Task: estimate the r2SCAN+rVV10 result for Sr2AlSbTe5 in Cmc21.
Answer: electron effective mass 0.43 electron masses

Q: What does r2SCAN meta-GGA give for Cs4UO2(CO3)3 in #15?
A: The field gradient Vzz (U) is 92.3 ×10²¹ V/m² and the field gradient's asymmetry (U) is 0.00.

Task: estimate the r2SCAN+rVV10 result for C15H13Cl3N3NdO in #2.
Answer: mean Bader basin volume (N) 13.6 Å³, mean Bader basin volume (H) 5.5 Å³, mean Bader basin volume (Nd) 17.3 Å³, mean Bader basin volume (C) 10.2 Å³, mean Bader basin volume (O) 16.5 Å³ and mean Bader basin volume (Cl) 32.8 Å³

Task: estimate the r2SCAN meta-GGA result for Ti2CoPt9 in #123.
Answer: resistivity times mean free path along worst axis 18.7 ×10⁻¹⁶ Ω m²

Q: What does r2SCAN meta-GGA give for HfVGa in #74?
A: The states at the Fermi level is 0.58 per eV per atom.

Task: estimate the r2SCAN meta-GGA result for Ba5Au2Ge2 in Cmce.
Answer: theoretical band gap 0.00 eV

Task: estimate the r2SCAN meta-GGA result for Cu2ZnSiSe3S in #8.
Answer: bulk over shear modulus 2.29, longitudinal sound speed 4.88 km/s, transverse sound speed 2.57 km/s, mean sound speed 2.87 km/s, Debye temperature 313 K and minimum lattice thermal conductivity 0.75 W/(m K)

Q: What does r2SCAN meta-GGA give for Ag3SiF7 in #8?
A: The shear modulus is 10.2 GPa, the Young's modulus is 28.2 GPa, the Poisson ratio is 0.39, the density is 5.65 g/cm³, the hydrostatic bulk modulus is 33.9 GPa and the universal anisotropy index is 4.0.

Q: What does r2SCAN meta-GGA give for Sc5Ni2RhIn2 in #127?
A: The volume is 19.0 Å³ per atom.

Q: What does r2SCAN meta-GGA give for U3Fe2C5 in I4/mmm?
A: The electrons per atom (filled shells, C 2p) is 3.0 and the band centre from the Fermi level (filled shells, C 2p) is -4.06 eV.

Q: What does r2SCAN meta-GGA give for BaNb3S6 in P63/mcm?
A: The elastic constant (C11) is 149 GPa, the elastic constant (C12) is 43.0 GPa, the elastic constant (C13) is 23.6 GPa, the elastic constant (C33) is 111 GPa and the elastic constant (C44) is 19.2 GPa.

Q: What does r2SCAN meta-GGA give for Sr3Zn in #123?
A: The shear modulus is 11.6 GPa, the Young's modulus is 28.4 GPa, the Poisson ratio is 0.23, the density is 3.25 g/cm³, the hydrostatic bulk modulus is 17.3 GPa and the universal anisotropy index is 0.31.

Task: estimate the HSE06 hybrid DFT result for Ba3Cr2ZrO9 in #5.
Answer: theoretical least direct gap 2.33 eV

Task: estimate the r2SCAN+rVV10 result for K3Ce3GeS8 in R-3m.
Answer: mean Bader charge (K) 0.82 e, mean Bader charge (Ce) 1.95 e, mean Bader charge (Ge) 0.93 e and mean Bader charge (S) -1.15 e

Q: What does r2SCAN with spin–orbit coupling give for Rb3TlO3 in #14?
A: The valence spin splitting is 0.00 meV, the valence spin splitting coefficient α is 0.00 eV Å, the conduction spin splitting is 0.00 meV and the conduction spin splitting coefficient α is 0.00 eV Å.

Task: estimate the r2SCAN meta-GGA result for La3Zr in #139.
Answer: nearest neighbours (La–La) 3.55 Å and nearest neighbours (La–Zr) 3.55 Å